Calculated properties

We ran DFT-r2SCAN on the Σ13 (510)[001] symmetric tilt grain boundary in fluorite CoSi2 and found that its minimum Co-Co internuclear distance is 2.51 Å, its shortest cobalt-silicon distance is 2.20 Å and its minimum Si-Si internuclear distance is 2.35 Å.

When the (110) twin boundary in B20 CoSi is calculated with DFT-r2SCAN (remark: a lower structure may exist), the minimum Co-Co internuclear distance is 2.61 Å, the shortest cobalt-silicon distance is 2.15 Å and the minimum Si-Si internuclear distance is 2.60 Å.